compound; space group; case; functional; result; lab value
EuTh2B6C3; R-3m; -; DFT-LDA; "TD-DFT optical penetration depth δp at λ = 30.4 nm 25.2 nm; TD-DFT optical penetration depth δp at λ = 58.4 nm 9.9 nm; TD-DFT reflectivity R at λ = 30.4 nm 1.7 %; TD-DFT reflectivity R at λ = 58.4 nm 8.2 %"; -
Y₂Ti₃O₉; Cc, No. 9; -; a learned potential, on a structure that the potential relaxed and DFT didn't; "volume after relaxation with a machine-learning interatomic potential instead of DFT 11.85 Å³ per atom; MLFF formation energy E_form of the MLFF-optimised structure without DFT re-optimisation -3.563 eV atom⁻¹; MLP-predicted formation energy with respect to competing phases for a structure relaxed by the MLP only, without DFT 31 meV atom⁻¹"; -
K₂Ag₂Cl; P4/mmm, No. 123; -; vdW-DF3-opt2; "mass density 3.99 g/cm^3; ΔE vs. competing phases 96 meV atom⁻¹; total density of states (TDOS) at EF 0.22 per eV per atom"; -
HfMnB4; Cmmm; -; r2SCAN meta-GGA; net spin moment 0.00 μB/atom; -
Ba₃In₂O₅Cl₂; I4/mmm, No. 139; -; r2SCAN meta-GGA; ΔHf -2.52 eV atom⁻¹; -
Th₂SnTe; R-3m, No. 166; -; PBEsol with the coupling to phonons; Sommerfeld coefficient 9.81 mJ/(mol K²); -
Na₄BaTe₂; R-3m, No. 166; -; r²SCAN+rVV10; ΔHf -0.99 eV atom⁻¹; -
Ag(NH3)Br; P21/m; -; r²SCAN+D4; static dielectric constant κ 6.6; -
AgCO₂; P2₁/c, No. 14; -; HSE06 hybrid DFT; computed lowest direct bandgap 4.03 eV; -
cotunnite-type BaBrCl; -; -; a symmetry test for piezoelectricity; highest piezoelectric charge constant in shear 0.0 pC/N; -
Sr₂TlN; R-3m, No. 166; element: Tl; a learned potential, harmonic, on a structure that the potential relaxed and DFT didn't; "lowest Γ-point optical phonon frequency from a machine-learned potential (negative if imaginary) 33 1/cm; highest Γ-point phonon frequency without LO-TO splitting (machine-learning potential) 406 1/cm; lowest phonon frequency at cell-doubling wavevectors from a machine-learning potential (negative if imaginary) -26 1/cm; largest imaginary phonon frequency from a machine-learning potential (given as negative, 0 if none) -32 1/cm; upper limit of the phonon spectrum predicted by an ML potential 435 1/cm"; -
RbCd(NO₂)₃; R3, No. 146; -; GW (G0W0 from r²SCAN); computed electronic band gap 5.74 eV; -
CaPt₅; P6/mmm, No. 191; -; r2SCAN meta-GGA; "mass density 15.50 g/cm^3; ΔE vs. competing phases -27 meV atom⁻¹; cohesive energy per atom 5.67 eV atom⁻¹; total density of states (TDOS) at EF 0.52 per eV per atom"; -
ZrIrSn; P-62m; -; r2SCAN meta-GGA; ΔHf -0.81 eV atom⁻¹; -
La₃ScO; Pm-3m, No. 221; -; PBEsol, Reuss's bound at 300 K; Reuss lower bound on the bulk modulus at T = 300 K from GGA-PBEsol 59 GPa; -
PbSe; Cmcm, No. 63; -; r²SCAN+rVV10; "largest principal effective mass of holes 2.63 mₑ; vertical energy spacing from the valence band edge to the next band below 0.79 eV; smallest vertical gap to the next band up among states near the conduction band edge 0.42 eV; smallest energy separation to the next band among states near the valence band maximum 0.12 eV"; PbSe (Fm-3m): hole mass 0.34 m_e (300 K)
MoCdZn₈; P-3m1, No. 164; -; r2SCAN meta-GGA; ΔHf 0.04 eV atom⁻¹; -
KNaCeTeO₆; C2, No. 5; no spin; r²SCAN+rVV10; mean atomic volume 17.9 Å³ per atom; -
BeNH; P6/m; -; r²SCAN+rVV10; mean atomic volume 6.9 Å³ per atom; -
HfCoSi; Pnma, No. 62; -; r2SCAN meta-GGA; mean atomic volume 14.3 Å³ per atom; -
NaMoO2(PO4); P21/c; -; r2SCAN meta-GGA; "electronic part of the relative permittivity (εel) 3.22; minimum optical vibrational frequency 44 1/cm; maximum zone-center phonon frequency with LO-TO splitting 1194 1/cm; dielectric factor 1/ε∞ − 1/ε0 in the Fröhlich coupling 0.227"; -
Na₂InO₂F; Pmmn, No. 59; -; r2SCAN meta-GGA; "lattice thermal conductivity anisotropy κ_max/κ_min at 300 K (r2SCAN) 2.9; lowest directional κL at 300 K (r2SCAN) 4.28 W/mK; mean relative phonon linewidth at 300 K (BTE, r2SCAN) 2.3 %; highest principal lattice thermal conductivity (LTC) at 300 K from an r2SCAN phonon BTE calculation 12.35 W/mK; MFP below which phonons contribute 50% of κ_lat at 300 K (r²SCAN, BTE) 26.4 nm; Tr(κL)/3 of the isotopically pure material at 300 K (BTE, r2SCAN functional) 8.19 W/mK"; -
CaZrN₂; R-3m, No. 166; -; r2SCAN meta-GGA; "mass density 4.98 g/cm^3; cohesive energy per atom 6.10 eV atom⁻¹"; -
Si₂HI; P3m1, No. 156; -; r²SCAN+rVV10; mean in-plane effective mass of electrons me* 0.23 mₑ; -